First-principles data

Crystal, Symmetry, System, Theory, Remark, Result
the gas-phase dissociation WMe6⁺ (rearranged) → WMe5⁺ + CH3, -, -, ωB97M-V//ωB97X-D3(BJ), not checked against measurements, fragmentation energy at 0 K 2.23 eV
molybdenum nickel boride (Mo2NiB2), Immm, "relaxed using the r2SCAN functional, a the shortest axis and c the longest", r²SCAN with spin–orbit coupling, -, "(ρ₀λ)_a, constant mean free path 19.0 ×10⁻¹⁶ Ω m²; ρλ along the b axis at constant λ 16.2 ×10⁻¹⁶ Ω m²; product of bulk resistivity and electron mean free path for current along c, with constant mean free path 19.0 ×10⁻¹⁶ Ω m²; ρ·λ (constant-MFP model, with ρ taken as 3/Tr σ) 18.0 ×10⁻¹⁶ Ω m²"
layered hexagonal (held flat) GaN with Sc on 50% of the cation sites, -, "clamped to the wurtzite phase's (0001) plane at -1% biaxial strain, one quasi-random Ga24Sc24N48 cell", PBEsol, not checked against measurements, a-axis lattice constant 3.347 Å; c 4.740 Å
quartz (silica), P3221, "(N_O + Al_Si) complex, charge 0, spin 1, about C1 symmetry, nucleus: O with 1 Si at 1.59 Å and 1 Al at 1.70 Å, 2.71 Å from the atom with the most spin", r²SCAN on HSE06 geometries, -, ¹⁷O quadrupole coupling constant -3.07 MHz; net spin within the atom's Voronoi cell 0.066 electrons
Lu3Ru, Pnma, "structure optimized with r2SCAN, axes chosen so that b > a > c", PBEsol + Boltzmann transport with a constant mean free path, the same calculation in r2SCAN missed its lab check, "ordinary Hall coefficient for B ∥ a and ωcτ ≪ 1 at 295 K (RH < 0 for electrons) -8.47 ×10⁻¹⁰ m³/C; ordinary RH at 295 K (H ∥ b, low-field limit, negative if electron-like) -10.7 ×10⁻¹⁰ m³/C; ordinary Hall resistivity per unit field ρH/B at 295 K for weak B along c (negative for electron-like conduction) -0.240 ×10⁻¹⁰ m³/C; direction-averaged initial slope dρ_H/dB of the ordinary Hall resistivity at 295 K (negative if electron-like) -6.46 ×10⁻¹⁰ m³/C"
Σ41 (910)[001] symmetric tilt grain boundary in fcc Ir, -, -, PBEsol + Landauer transport, the same calculation in r2SCAN missed its lab check, area-normalized resistance 0.378 fΩ m²; average reflection probability R 43.6 %; G/A (Landauer) 1.153 ×10¹⁵ S/m²
amorphous In-Ga-Zn oxide (In:Ga:Zn = 5:1:3), -, "O atom (bonded to 2 In and 1 Ga; 2.73 Å from the defect) at an O vacancy holding two H (charge 0; as two H on metals; the missing O was bonded to 2 In and 1 Zn; nearest metals In at 2.1 Å, In at 2.1 Å, Zn at 2.2 Å, In at 3.2 Å and Zn at 3.2 Å)", r²SCAN, not checked against measurements; a learned potential made the glass; with the core hole its sign may differ, "O 1s binding energy shift in the initial-state approximation, relative to the O mean in the pristine film 0.11 eV; initial-state chemical shift of the O 1s XPS binding energy from the same atom's defect-free value 0.27 eV"
interstitially incorporated O2 molecule in amorphous indium-zinc oxide (In:Zn molar ratio of 5:1), -, "at a site beside a void where it rests at charge 0 as a triplet O2 molecule, with O bonded to In at 2.64 Å, and O bonded to In at 2.47 Å, Fermi level at the conduction band minimum, against O2 gas", r²SCAN, "a learned potential made the glass; not checked against measurements, and a related check on crystals missed; without dispersion; one site in one model", energy of formation for charge state 0 0.50 eV; energy of formation for charge state -1 0.20 eV
cleavage of free GeOF2⁺ into GeOF and F with the charge retained on the F fragment, -, -, ωB97M-V//ωB97X-D3(BJ), not checked against measurements, fragmentation energy at 0 K 10.48 eV
MgAg2In, Fm-3m, -, RPBE, not checked against measurements; the lattice has imaginary phonons at 295 K in one or more functionals, AFS (sum of spin-up and spin-down) 24.3 Å⁻²; average Fermi velocity 13.7 ×10⁵ m/s; density of states at the Fermi level 0.225 states/(eV atom)
clean TiN(100), -, "surface Ti atom (bonded to 5 N, and to N of the adsorbate; level with the adsorbate-free surface's top heavy atom; one of 3 alike) beside intact adsorbed ZrCp(NMe2)3, adsorption density 0.86 nm⁻²", r²SCAN+rVV10, -, minimum bond distance r_min(Ti–N) 2.11 Å; maximum bond distance r_max(Ti–N) 2.15 Å; surface–adsorbate Ti–N bond length 2.26 Å
MoBr3 adsorbed on Si-terminated Mo3Si(110), -, -, r²SCAN+rVV10//rev-vdW-DF2, the same calculation in rev-vdW-DF2 missed its lab check on binding energies, "ΔG_ads (harmonic approximation, 200 °C, 10 Pa) -2.83 eV; ΔG_ads (harmonic approximation, 300 °C, 10 Pa) -2.53 eV; ΔG_ads (harmonic approximation, 400 °C, 10 Pa) -2.25 eV"